Calculated properties

Sn-doped tetragonal HfO₂ (P42/nmc) with 3.12% of the cation sites substituted, σ = 0, single SQS configuration, Hf₃₁SnO₆₄ by DFT (PBEsol) (remark: not checked against measurements) => computed band gap (counting any defect levels) 4.13 eV
polar orthorhombic (Pca21) HfO2, clamped to the polar phase's (101) plane at +2% biaxial strain, in its own lowest orientation by DFT (PBEsol) (remark: not checked against measurements) => computed band gap 4.32 eV
anatase TiO2 with 1 Ba for Ti and 2 interstitial H in 16 formula units, lowest arrangement found, stress-free, space group C2 by HSE06 on r2SCAN+rVV10 geometries (remark: not checked against measurements) => computed band gap 3.64 eV
monoclinic (P21/c) Hf0.25Zr0.75O2 with Sr on 3.12% of the cation sites and compensating vacancies on 1.56% of the O sites, stress-free, one quasi-random Zr24Hf7SrO63 cell by HSE06 hybrid DFT (remark: not checked against measurements) => computed band gap (counting any defect levels) 5.28 eV
oxygen-deficient ferroelectric o-phase ZrO₂ (Pca2_1), uncompensated, O-site vacancy fraction 1.56%, stress-free conditions, Zr₃₂O₆₃ computational cell, 32 formula units reversing polarization by the lowest-barrier unconstrained path located by HSE06 on r2SCAN+rVV10 geometries => computed band gap (at the transition state) 2.25 eV
MgO in the rock-salt structure with Ba occupying 4 of the 16 Mg sites in the cell, stress-free P1 structure, one SQS configuration by r2SCAN+rVV10 (remark: not checked against measurements; the rock-salt cell is probably only metastable; the rock-salt cell is partly reconstructed) => computed band gap 3.62 eV
chromium-doped zinc blende AlN, 50 at.% on the cation sublattice, σ = 0, single SQS configuration, Al₂₄Cr₂₄N₄₈ by HSE06 on r2SCAN+rVV10 geometries (remark: this method missed its lab check; an electronic state is unsure; a structure has almost no gap, so the k-mesh may be too coarse) => computed band gap (counting any defect levels) 0.21 eV
polar o-Hf₀.₅Zr₀.₅O₂ with 12.5% of the cations replaced by Lu and 3.12% of the O sites left vacant as compensation, σ = 0, single SQS configuration, Hf₁₄Zr₁₄Lu₄O₆₂ by DFT-LDA (remark: not checked against measurements) => computed band gap (counting any defect levels) 3.73 eV
Pca2₁ ZrO₂, (111) thin film under +3% biaxial strain by HSE06 on r2SCAN+rVV10 geometries (remark: not checked against measurements) => computed band gap 5.49 eV
polar o-ZrO₂ with 6.25% of the cations replaced by Sm and 1.56% of the O sites left vacant as compensation, σ = 0, single SQS configuration, Zr₃₀Sm₂O₆₃ by HSE06 hybrid DFT (remark: not checked against measurements; 4f levels left out) => computed band gap (counting any defect levels) 4.88 eV
polar Pca2₁ phase of HfO₂ with 3.12 cat.% Nb and N on 1.56% of anion sites, stress-free cell, one SQS of composition Hf₃₁NbO₆₃N, uniform +P to -P reversal, polar ↔ spacer layers by HSE06 on r2SCAN+rVV10 geometries (remark: another path to the same state is lower) => computed band gap (at the transition state) 4.93 eV
tetragonal (P42/nmc) Hf₀.₅Zr₀.₅O₂ doped with P on 12.5% of the cation sites and charge-compensating vacancies on 3.12% of the cation sites, σ = 0, single SQS configuration, Zr₁₄Hf₁₃P₄O₆₄ by HSE06 on r2SCAN+rVV10 geometries (remark: not checked against measurements; the tetragonal cell is distorted, and is tetragonal only on average) => computed band gap (counting any defect levels) 5.61 eV